Task: estimate the PBEsol+DMFT result for the (001) surface of orthorhombic Pd₂Co (space group #71) (t_film = 12.1 Å).
Answer: maximum long-time d-shell magnetic moment in the paramagnetic phase 1.930 Bohr magnetons and maximum equal-time d-shell moment 2.019 Bohr magnetons

Q: What does PBEsol+DMFT give for tetragonal Ga₂Fe₆N (space group #123)?
A: The maximum long-time d-shell magnetic moment in the paramagnetic phase is 1.901 Bohr magnetons and the maximum equal-time d-shell moment is 2.392 Bohr magnetons.

Task: estimate the PBEsol+DMFT result for the (100) surface of tetragonal Mn₄NbP₂ (space group #136) (t_film = 16.7 Å).
Answer: maximum long-time d-shell magnetic moment in the paramagnetic phase 3.360 Bohr magnetons and maximum equal-time d-shell moment 3.565 Bohr magnetons

Q: What does PBEsol+DMFT give for monoclinic Ni₅PtPdCo₂ (space group #8)?
A: The maximum long-time d-shell magnetic moment in the paramagnetic phase is 1.551 Bohr magnetons, the maximum equal-time d-shell moment is 1.864 Bohr magnetons and the quasiparticle mass enhancement 1/Z is 3.455.

Q: What does PBEsol+DMFT give for cubic Ni₅CoS₈ (space group #216)?
A: The maximum long-time d-shell magnetic moment in the paramagnetic phase is 0.239 Bohr magnetons and the maximum equal-time d-shell moment is 1.541 Bohr magnetons.

Task: estimate the PBEsol+DMFT result for Si substituting for O (next to 1 Mg and 2 Mo) in wolframite-type MgMoO4 (space group P2/c) (1 in 16).
Answer: maximum long-time d-shell magnetic moment in the paramagnetic phase 0.809 Bohr magnetons and maximum equal-time d-shell moment 1.677 Bohr magnetons

Task: estimate the PBEsol+DMFT result for Zr2TiSi2 (space group P4/mbm).
Answer: maximum long-time d-shell magnetic moment in the paramagnetic phase 0.404 Bohr magnetons, maximum equal-time d-shell moment 1.657 Bohr magnetons and quasiparticle mass enhancement 1/Z 1.196

Task: estimate the PBEsol+DMFT result for the (100) surface of CaCoNiGe2 (space group I-4m2) (5.9 Å film).
Answer: maximum long-time d-shell magnetic moment in the paramagnetic phase 0.541 Bohr magnetons, maximum equal-time d-shell moment 1.431 Bohr magnetons and quasiparticle mass enhancement 1/Z 1.548

Q: What does PBEsol+DMFT give for HfMoZr2Se8 (space group C2/m)?
A: The maximum long-time d-shell magnetic moment in the paramagnetic phase is 1.258 Bohr magnetons, the maximum equal-time d-shell moment is 2.138 Bohr magnetons and the quasiparticle mass enhancement 1/Z is 1.770.

Q: What does PBEsol+DMFT give for orthorhombic AlAu₃Pd₄ (space group #69)?
A: The maximum long-time d-shell magnetic moment in the paramagnetic phase is 0.000 Bohr magnetons, the maximum equal-time d-shell moment is 0.655 Bohr magnetons and the quasiparticle mass enhancement 1/Z is 1.020.

Q: What does PBEsol+DMFT give for a neutral oxygen-site vacancy (V_O) (next to 1 Ag, 1 Ni and 2 Pt) in orthorhombic PtNiAgO₄ (space group #74) (calculated in a cell of 28 atoms)?
A: The maximum long-time d-shell magnetic moment in the paramagnetic phase is 1.675 Bohr magnetons and the maximum equal-time d-shell moment is 1.785 Bohr magnetons.

Q: What does PBEsol+DMFT give for a sulfur-for-arsenic substitution (S_As) in orthorhombic chromium diarsenide (space group #34) (on 1 of 24 sublattice sites)?
A: The maximum long-time d-shell magnetic moment in the paramagnetic phase is 2.772 Bohr magnetons and the maximum equal-time d-shell moment is 3.124 Bohr magnetons.

Q: What does PBEsol+DMFT give for a nickel-for-germanium substitution (Ni_Ge) in full-Heusler Co₂MnGe (on 1 of 8 sublattice sites)?
A: The maximum long-time d-shell magnetic moment in the paramagnetic phase is 3.388 Bohr magnetons and the maximum equal-time d-shell moment is 3.574 Bohr magnetons.

Task: estimate the PBEsol+DMFT result for tetragonal FeSr₂AsO₆ (space group #87) (remark: not the ground state).
Answer: maximum long-time d-shell magnetic moment in the paramagnetic phase 4.657 Bohr magnetons and maximum equal-time d-shell moment 4.690 Bohr magnetons

Task: estimate the PBEsol+DMFT result for hexagonal Al₃IrNb₂ (space group #194).
Answer: maximum long-time d-shell magnetic moment in the paramagnetic phase 0.091 Bohr magnetons, maximum equal-time d-shell moment 1.746 Bohr magnetons and quasiparticle mass enhancement 1/Z 1.082

Task: estimate the PBEsol+DMFT result for tetragonal MoLa₂O₅ (space group #87).
Answer: maximum long-time d-shell magnetic moment in the paramagnetic phase 0.434 Bohr magnetons and maximum equal-time d-shell moment 1.656 Bohr magnetons